Computed values

A surface O atom (bonded to Si, and to C of the adsorbate; level with the adsorbate-free surface's top heavy atom) beside reacted CF2 (turned into CHF2 (with H from the slab, on O)) on Si(100)(2×1) with 0.5 ML OH and 0.5 ML H paired on each dimer, with OH confined to one side of the row (surface coverage 0.85 nm⁻²) was studied in r2SCAN on r2SCAN+rVV10 geometries (remark: other products may be lower), where its O Bader charge (ground state) equals -1.42 e and its Bader charge on core-ionised O, counting the hole's positive charge equals -0.82 e.
Within r2SCAN, the 180° DW on (31-40) in wurtzite-type CdSe (kinked IDB*, kink spacing 3½ cells, migrating by kink motion, +3% biaxial strain perpendicular to the polar axis) (remark: not checked against measurements) is found to have a domain wall formation energy (DWE) of 78 mJ/m², a Peierls barrier of the domain wall per unit area of 33.6 mJ/m² and a ΔP across the domain wall of 88.5 μC cm⁻².
a hexagonal wurtzite Zn0.67Mg0.33O(0001) slab between the Ti-terminated (111) surfaces of two TiN electrodes shorted together (8 cation planes thick, ordered alloy with zigzag chains of the rarer cation, rock-salt TiN strained to fit the film, single domain, planes counted from the interface that the polarization points away from) was studied in r2SCAN+rVV10 (remark: not checked against measurements; the electrode is strained by up to 6.1%; an interface reacted), where its layer-projected DOS at the Fermi energy, cation layer 1 equals 0.059 per eV per cation, its layer-projected DOS at the Fermi energy, cation layer 2 equals 0.033 per eV per cation, its layer-projected DOS at the Fermi energy, cation layer 3 equals 0.0099 per eV per cation, its layer-projected DOS at the Fermi energy, cation layer 4 equals 0.0024 per eV per cation, its layer-projected DOS at the Fermi energy, cation layer 5 equals 0.00066 per eV per cation and its layer-projected DOS at the Fermi energy, cation layer 6 equals 0.0038 per eV per cation.
Within rev-vdW-DF2, atomic H adsorbed on Mo(321) precovered with 10.8 O per nm² (1.11 nm² cell) (remark: this method missed its lab check on clean surfaces) is found to have a ΔE_form, H2(g) reference of -0.78 eV and a change in adsorbate binding energy from the clean surface (positive = weakened, negative = strengthened) of -0.02 eV.